DFT results

crystal & case & method & remark & result \\
\hline
c-diindium trioxide & Nb_In, charge +2, on the In site with 6 O at 2.13 to 2.23 Å, atom: In with 6 O at 2.15 to 2.32 Å, 3.4 Å from the defect & r2SCAN & - & In Bader charge q (ground state) 1.94 e; shift in the QTAIM atomic charge of In from its value in the defect-free crystal 0.00 e \\
amorphous InGaZnO4 with 6.9 OH per nm² & surface In atom (bonded to 4 O, and to C of the adsorbate; 1.4 Å below the adsorbate-free surface's top heavy atom) beside reacted CO (turned into CHO2 (with OH from the slab, on In and Zn)), coverage 0.86 per nm² & r2SCAN on r2SCAN+rVV10 geometries & one small patch, and a learned potential made the glass; the surface is metastable, as it has a lower form; other products may be lower & ground-state q_Bader(In) 1.79 e; net Bader charge of the core-ionized indium atom, core-hole charge included 2.19 e \\